DFT results

Crystal & Space group & System & Method & Remark & Result \\
\hline
ordered ZnSe0.25S0.75 & P-43m, #215 & Pt_{Zn} defect, alloy with ordered site occupancies & DD-RSH-CAM & spin-orbit coupling matters here, and is left out; less sure for a partly filled d or f shell & transition level above valence band (+1/0) 0.98 eV; transition level below conduction band (+1/0) 2.73 eV; transition level above valence band (0/-1) 2.16 eV; transition level below conduction band (0/-1) 1.55 eV; transition level above valence band (-1/-2) 3.24 eV; transition level below conduction band (-1/-2) 0.47 eV \\
C & Fd-3m, #227 & W_{C} defect, M_tot = 2 μ_B at q = 0, M_tot = 1 μ_B at q = -1 & DFT-r2SCAN & this method missed its lab check & transition level above valence band (0/-1) 3.74 eV; transition level below conduction band (0/-1) 0.62 eV \\
Ni atom inserted into amorphous Si4O5N2 & - & lowest-energy site per supercell, averaged over supercells & DD-PBE0 on r²SCAN geometries & not checked against measurements; a learned potential made the glass & transition level above valence band (+2/+1) 2.51 eV; transition level above valence band (+1/-1) 4.18 eV \\
GaP & - & V_{P}-Cd_{Ga} associate, most stable configuration of each charge state & DFT-HSE06 & not checked against measurements & transition level above valence band (0/-1) 1.57 eV; pressure coefficient of the transition level's height above the valence band (0/-1) -20 meV/GPa; pressure coefficient of the transition level's depth below the conduction band (0/-1) 0 meV/GPa \\
ZnSe & - & V_{Se}-V_{Se} associate, most stable configuration of each charge state & DFT-r2SCAN & the pair may not be bound; not checked against measurements & transition level above valence band (+4/+2) 0.11 eV; pressure coefficient of the transition level's height above the valence band (+4/+2) -155 meV/GPa; pressure coefficient of the transition level's depth below the conduction band (+4/+2) 221 meV/GPa \\
HfSiO4 & I41/amd, #141 & Ru_{Si} defect & r²SCAN with HSE06 band edges & less sure for a partly filled d or f shell; the host's gap may be too narrow & transition level above valence band (+2/+1) 1.64 eV; transition level below conduction band (+2/+1) 5.60 eV \\
sinoite (Si2N2O) & - & Bi_{Si} defect, most stable configuration of each charge state & DFT-HSE06 & not checked against measurements & transition level above valence band (+1/0) 1.90 eV; pressure coefficient of the transition level's height above the valence band (+1/0) 26 meV/GPa; pressure coefficient of the transition level's depth below the conduction band (+1/0) 31 meV/GPa \\
bixbyite Dy2O3 & - & Nb_{Dy} defect, 8a site, CN = 6 (O), d_avg = 2.28 Å & DD-RSH-CAM & less sure for a partly filled d or f shell; the host's gap may be too wide & transition level above valence band (+2/+1) 4.42 eV; transition level below conduction band (+2/+1) 2.30 eV; transition level above valence band (+1/0) 5.45 eV; transition level below conduction band (+1/0) 1.28 eV; transition level above valence band (0/-1) 6.11 eV; transition level below conduction band (0/-1) 0.62 eV \\